Simulation summary

LDA predicts that orthorhombic C2Cl2FNS (P212121, no. 19) (remark: doubtful: the differences between the cells may be largely numerical noise or rounding) has an average electron effective mass of 3.11 m_e. AK13 predicts that AsOF (P21) (+1% biaxial strain in the (010) plane) has an average electron effective mass of 1.51 m_e. r2SCAN gives SrSbAsO6 (P312) an average electron effective mass of 0.43 m_e. PBEsol gives Sr3Sc2O6 (I4/mmm) (+2.25% shear strain between [100] and [001]) an average electron effective mass of 1.31 m_e. r2SCAN predicts that tetragonal Pb2HFBr2 (P-4m2, no. 115) has an average electron effective mass of 0.37 m_e. PBEsol predicts that triclinic Li2HPSe4 (P1, no. 1) has an average electron effective mass of 1.08 m_e. LDA (VWN) gives trigonal SrBa2Te3 (P-3m1, no. 164) (lattice parameters set to SrPb2Te3 values) an average electron effective mass of 0.31 m_e. SCAN gives AlGaN2 (P3m1) (+2.4% uniaxial strain along [0001], other dimensions held) an average electron effective mass of 0.23 m_e. r2SCAN gives anti-Ruddlesden–Popper Ca4As2O (I4/mmm, no. 139) ((100)-plane biaxial strain: +0.75%) an average electron effective mass of 0.30 m_e. vdW-DF2 gives C6H2B2Cl2O4 (P-1) (at 4 GPa) an average electron effective mass of 1.52 m_e. r2SCAN predicts that tetragonal LiMg2AlSe4 (I-4, no. 82) has an average electron effective mass of 0.23 m_e. r2SCAN predicts that Au2HgSiS3Se (Cm) has an average electron effective mass of 0.40 m_e.